First-principles data

Crystal	Space group	Case	Theory	Remark	Result
ReMo4S9Te	Cm, No. 8	nanosheet, 2-layer slab	r²SCAN+D3(BJ)	doubtful	work function φ 4.00 eV
Al3Ga4P2As5	Cm, No. 8	neutral arsenic-on-gallium antisite defect (As_{Ga}) (site 4 of 4), pure-element reservoirs, 42-atom supercell	r2SCAN	-	ΔE_f 2.48 eV
Hf3S2SeTe3	R3, No. 146	-	rVV10	-	formation energy from the elements -1.15 eV atom⁻¹
Al5Ni4Ti	P4/mmm, No. 123	-	MEAM (force field)	doubtful: it relaxed to a cell whose proportions differ from the given one's by over 8%	incompressibility 154 GPa